Calculated properties

Within r2SCAN+D3(BJ), Ag3SeF (space group R3) is found to have a mh* (harmonic average over directions) of 0.804 m₀.
Within DFT (PBEsol), Hf1 N3 Na1 Zr1 (space group C2/m, no. 12) (remark: doubtful) is found to have a mh* (harmonic average over directions) of 0.463 m₀.